Calculated properties

NaO [Immm], -1.2% biaxial strain in the (010) plane by GW (G₀W₀@PBE) => calculated band gap 5.0 eV
GeBi$_{2}$Te$_{4}$, isolated sheet, -1% uniaxial strain along a shortest lattice vector by PBE0@PBE => calculated band gap 1.4 eV